{"compound": "Mg4Zn7O11", "space_group": "Cc", "method": "HSE", "theoretical band gap Eg [eV]": 3.43}
{"compound": "GeF2", "space_group": "P212121", "method": "r²SCAN", "theoretical lowest direct bandgap [eV]": 4.82}
{"compound": "H2SiCO", "space_group": "P4/m", "method": "G0W0@r²SCAN", "theoretical Eg,dir − Eg (G0W0, no excitonic effects) [eV]": 0.07}
{"compound": "skutterudite Ir2Se3Sn3(10-11) surface", "method": "r²SCAN+rVV10", "remark": "may be polar", "surface energy per unit area [J m-2]": 1.14}
{"compound": "Ga2N8SiSn2Zn3(130) surface", "space_group": "Pc", "method": "r²SCAN", "remark": "may be polar", "surface energy per unit area [J m-2]": 1.78}
{"compound": "N3NbZr2", "space_group": "I4/mmm", "method": "r²SCAN", "D_calc [g/cc]": 7.55, "signed distance to the hull of all other phases (positive above) [meV atom⁻¹]": 84, "E_coh per atom [eV/atom]": 7.03, "total density of states (TDOS) at EF [per eV per atom]": 0.37}
{"compound": "OsTa3", "space_group": "P4/nmm", "method": "r²SCAN", "D_calc [g/cc]": 18.01, "signed distance to the hull of all other phases (positive above) [meV atom⁻¹]": 69, "E_coh per atom [eV/atom]": 8.30, "total density of states (TDOS) at EF [per eV per atom]": 0.40}
{"compound": "As2Ca3CdSe2Zn", "space_group": "R3m", "method": "HSE", "theoretical band gap Eg [eV]": 1.54}
{"compound": "Ag2GeHgS3Se", "space_group": "Cm", "method": "HSE", "E_form [eV/atom]": -0.30}
{"compound": "Ta16SnS3", "space_group": "P4mm", "method": "a learned potential, on a structure that the potential relaxed and DFT didn't", "equilibrium volume V0 from ML force field relaxation only (no DFT relaxation) [Å^3/atom]": 17.95, "E_f (MLIP energy and geometry, not DFT-relaxed) [eV/atom]": -0.292, "energy relative to competing phases from a machine-learning potential, on a geometry optimized with the potential but not with DFT [meV atom⁻¹]": 84}
{"compound": "AsCu3", "space_group": "Pm-3m", "method": "r²SCAN", "G [GPa]": 40, "E-modulus [GPa]": 109}
{"compound": "As2GaIn", "space_group": "Pmc2_1", "method": "HSE", "theoretical band gap Eg [eV]": 0.75, "measured": "Ga0.5In0.5As (alloy): band gap = 0.8 eV (polycrystal, 100 K, direct, n = 5e16 to 2.5e18 cm-3, photoconductivity)"}
{"compound": "Au3Mg2O6Ta", "space_group": "C2/m", "method": "r²SCAN", "D_calc [g/cc]": 9.85, "E_coh per atom [eV/atom]": 5.15}
{"compound": "Al2BeO4(210) surface", "space_group": "Fd-3m", "method": "r²SCAN", "surface energy per unit area [J m-2]": 2.08}
{"compound": "CaCo2DySi2", "space_group": "P4/nmm", "method": "r²SCAN", "E_form [eV/atom]": -0.59}
{"compound": "La4Si3", "space_group": "I-43d", "method": "r²SCAN+rVV10", "E_form [eV/atom]": -0.76}